Hf3GeO8 in No. 121 by r2SCAN -> ΔH_f -3.30 eV per atom
InBa3As3 in No. 62 by r2SCAN+rVV10 -> ΔH_f -1.23 eV per atom
PtSe in R-3m by rev-vdW-DF2 -> ΔH_f -0.27 eV per atom
LiBH3 in No. 12 by r2SCAN -> ΔH_f -0.37 eV per atom